Calculated properties

crystal  space group  case  functional  computed bandgap [eV]
CoNiSi2  Pmc21  (010) surface, 5.7 Å film  DFT-PBEsol  0.0
Fe$_5$Ni$_3$B$_4$  Pm  -  DFT-r2SCAN  0.0